Computed values

r2SCAN meta-GGA gives As on the O site (site 3 of 3) in Al1 O4 W1 in C2/m, No. 12 (on 1 of 24 sublattice sites) a substitution energy of 9.8 eV. HSE06 hybrid DFT gives Lu substituting for La in delafossite LaCuO2 in R-3m (1 in 8) a substitution energy of 0.1 eV. HSE06 hybrid DFT predicts that P substituting for Te (3-fold site) in AgInZrTe3 in P-1 (1 in 18) (remark: doubtful: it includes the strain energy of another functional's geometry) has a substitution energy of 0.8 eV. r2SCAN+D3(BJ)-ATM gives Hf on the Ti site in Ti1 V5 in C2/m, No. 12 (on 1 of 4 sublattice sites) a substitution energy of 0.5 eV.